Calculated properties

compound  space group  system  functional  result  experiment
pyrochlore bismuth tin oxide  -  uniaxially strained by +1% along [110]  DFT-HSE06  onset of strong absorption (10 per μm) 4.701 eV; reflectance at 589 nm 15.36 %; refractive index at 589 nm 2.289; extinction coefficient at 589 nm 0.000; refractive index at 193 nm 2.724; extinction coefficient at 193 nm 1.439  -
magnesium telluride  P6$_3$/mmc  at p = 4 GPa  DFT-PBEsol  onset of strong absorption (10 per μm) 3.191 eV; reflectance at 589 nm 24.99 %; refractive index at 589 nm 2.999; extinction coefficient at 589 nm 0.035; refractive index at 193 nm 1.329; extinction coefficient at 193 nm 2.556  -
SrPbMgH$_6$  P3m1  sheared by +3.6% between the [0001] and [1-100] axes  optB86b-vdW  onset of strong absorption (10 per μm) 2.870 eV; reflectance at 589 nm 26.62 %; refractive index at 589 nm 3.132; extinction coefficient at 589 nm 0.005; refractive index at 193 nm 1.492; extinction coefficient at 193 nm 1.714  -
HfTi3O8  P422  -  DFT-PBEsol  onset of strong absorption (10 per μm) 3.100 eV; reflectance at 589 nm 23.89 %; refractive index at 589 nm 2.912; extinction coefficient at 589 nm 0.003; refractive index at 193 nm 2.288; extinction coefficient at 193 nm 1.884  -
Mg$_8$Si$_3$GeO$_{16}$  Pm  -  DFT-PBEsol  onset of strong absorption (10 per μm) 5.246 eV; reflectance at 589 nm 7.717 %; refractive index at 589 nm 1.769; extinction coefficient at 589 nm 0.000; refractive index at 193 nm 1.982; extinction coefficient at 193 nm 0.255  -
Hf$_3$TiSe$_8$  R-3m  at the lattice parameters of Hf$_3$ZrSe$_8$  HSE06+D3(BJ)  onset of strong absorption (10 per μm) 1.871 eV; reflectance at 589 nm 37.33 %; refractive index at 589 nm 3.950; extinction coefficient at 589 nm 0.841; refractive index at 193 nm 2.139; extinction coefficient at 193 nm 1.748  -
potassium hexafluororuthenate(V)  R-3  -  DD-r2SCANH  onset of strong absorption (10 per μm) 8.914 eV; reflectance at 589 nm 3.594 %; refractive index at 589 nm 1.468; extinction coefficient at 589 nm 0.000; refractive index at 193 nm 1.575; extinction coefficient at 193 nm 0.000  -
Al$_4$As$_3$Sb  I-42m  -  r2SCAN+rVV10  onset of strong absorption (10 per μm) 2.853 eV; reflectance at 589 nm 29.98 %; refractive index at 589 nm 3.420; extinction coefficient at 589 nm 0.034; refractive index at 193 nm 1.226; extinction coefficient at 193 nm 2.657  -
BaLi$_4$Sb$_2$  R-3m  -  DFT-HSE06  onset of strong absorption (10 per μm) 2.047 eV; reflectance at 589 nm 36.65 %; refractive index at 589 nm 3.952; extinction coefficient at 589 nm 0.658; refractive index at 193 nm 1.006; extinction coefficient at 193 nm 1.959  -
Ti$_3$Ni$_3$GeSi$_2$  Imm2  -  DFT-PBEsol  onset of strong absorption (10 per μm) 1.431 eV; reflectance at 589 nm 58.02 %; refractive index at 589 nm 5.340; extinction coefficient at 589 nm 3.268; refractive index at 193 nm 1.544; extinction coefficient at 193 nm 2.492  -
Sr2Si3O8  C2/m  -  DFT-PBEsol  onset of strong absorption (10 per μm) 5.825 eV; reflectance at 589 nm 9.429 %; refractive index at 589 nm 1.886; extinction coefficient at 589 nm 0.000; refractive index at 193 nm 2.246; extinction coefficient at 193 nm 0.249  -
AgCuIn$_2$Te$_4$  I-42m  -  M06-HF  onset of strong absorption (10 per μm) 5.627 eV; reflectance at 589 nm 14.92 %; refractive index at 589 nm 2.259; extinction coefficient at 589 nm 0.000; refractive index at 193 nm 3.087; extinction coefficient at 193 nm 0.481  -
Ga$_5$P$_2$AsSb$_2$  I-4m2  -  DFT-HSE06  onset of strong absorption (10 per μm) 2.267 eV; reflectance at 589 nm 35.37 %; refractive index at 589 nm 3.908; extinction coefficient at 589 nm 0.312; refractive index at 193 nm 1.389; extinction coefficient at 193 nm 2.777  -
SbVO$_4$  I4$_1$/a  -  MS-PBEl  onset of strong absorption (10 per μm) 1.450 eV; reflectance at 589 nm 26.76 %; refractive index at 589 nm 2.950; extinction coefficient at 589 nm 0.713; refractive index at 193 nm 2.515; extinction coefficient at 193 nm 2.028  -
chalcopyrite CGSe  I-42d  under biaxial strain of -0.8% in the (110) plane  DFT-HSE06  onset of strong absorption (10 per μm) 2.782 eV; reflectance at 589 nm 23.52 %; refractive index at 589 nm 2.871; extinction coefficient at 589 nm 0.177; refractive index at 193 nm 2.514; extinction coefficient at 193 nm 1.750  unstrained CuGaSe2 (I-42d): refractive index = 2.74 (single crystal, at 2480 nm)
ZrPtS$_3$Se  Pm  -  DFT-HSE06  onset of strong absorption (10 per μm) 2.064 eV; reflectance at 589 nm 36.93 %; refractive index at 589 nm 4.027; extinction coefficient at 589 nm 0.517; refractive index at 193 nm 2.133; extinction coefficient at 193 nm 2.232  -
ZnGeP2  Pmm2  -  DFT-HSE06  onset of strong absorption (10 per μm) 2.546 eV; reflectance at 589 nm 29.20 %; refractive index at 589 nm 3.336; extinction coefficient at 589 nm 0.217; refractive index at 193 nm 2.205; extinction coefficient at 193 nm 2.699  ZnGeP2 (chalcopyrite, I-42d): refractive index = 3.09
HgBrI  Cmc21  at 4 GPa  HSE06+D3  onset of strong absorption (10 per μm) 3.031 eV; reflectance at 589 nm 20.56 %; refractive index at 589 nm 2.659; extinction coefficient at 589 nm 0.002; refractive index at 193 nm 2.485; extinction coefficient at 193 nm 1.411  -
tungsten sulfide tetrabromide  P-1  at the lattice parameters of WSCl$_4$  HSE12s  onset of strong absorption (10 per μm) 2.118 eV; reflectance at 589 nm 33.94 %; refractive index at 589 nm 3.741; extinction coefficient at 589 nm 0.418; refractive index at 193 nm 1.742; extinction coefficient at 193 nm 0.987  -
Rb$_2$SnH$_5$F  I4mm  -  DFT-HSE06  onset of strong absorption (10 per μm) 5.556 eV; reflectance at 589 nm 6.630 %; refractive index at 589 nm 1.694; extinction coefficient at 589 nm 0.000; refractive index at 193 nm 2.155; extinction coefficient at 193 nm 0.424  -
NiAs-type baria  -  under biaxial strain of -1.6% in the (11-20) plane  DFT-PBEsol  onset of strong absorption (10 per μm) 3.678 eV; reflectance at 589 nm 16.29 %; refractive index at 589 nm 2.354; extinction coefficient at 589 nm 0.000; refractive index at 193 nm 2.401; extinction coefficient at 193 nm 1.232  unstrained BaO (Fm-3m): refractive index = 1.98 (at 589.3 nm, 293 K)
SrCaSe$_4$  P4/nbm  -  DFT-HSE06  onset of strong absorption (10 per μm) 3.110 eV; reflectance at 589 nm 20.63 %; refractive index at 589 nm 2.664; refractive index at 193 nm 2.029; extinction coefficient at 193 nm 1.493  -
LaAlSe2  Cm  -  r2SCAN0  onset of strong absorption (10 per μm) 2.554 eV; reflectance at 589 nm 31.74 %; refractive index at 589 nm 3.579; extinction coefficient at 589 nm 0.074; refractive index at 193 nm 2.575; extinction coefficient at 193 nm 2.044  -
calcium metastannate  R-3  -  BEEF-vdW  onset of strong absorption (10 per μm) 4.211 eV; reflectance at 589 nm 11.27 %; refractive index at 589 nm 2.010; extinction coefficient at 589 nm 0.000; refractive index at 193 nm 2.276; extinction coefficient at 193 nm 0.476  -